Simulation summary

interstitial H in non-crystalline In-W oxide of metal ratio In:W = 14:1 (per-site values, averaged) was studied in HSE06 (remark: a learned potential made the glass; not checked against measurements; leaves out levels buried in the valence band, so may be too shallow; some of its traps are shallow in r2SCAN, and may ionise in a larger cell), where its filled KS level relative to the conduction band edge, charge state -1, as a hydroxyl next to two trapped electrons equals -0.58 eV.